GaSb (1 1 0) (#123), 5.8 Å film by PBEsol+D3(BJ) -> electron work function 4.74 eV; vs experimental value: GaSb (F-43m): work function = 4.76 eV (single crystal, (110) face, p-type)
ordered Hf0.5Ti0.5O2 (1 0 0) (#119), 7.8 Å film by WC -> surface energy σ 0.81 J/m^2
WHfMoReSe8 (Pmm2) by PBE+D3(BJ) -> cell volume per atom 20.4 Å³ per atom
TiNb2C3 (#164), N atom occupying a C lattice site (NC) (next to 6 Nb), 16.7% N by rev-vdW-DF2 -> DOS near EF (about ±0.4 eV) 0.372 states/eV per atom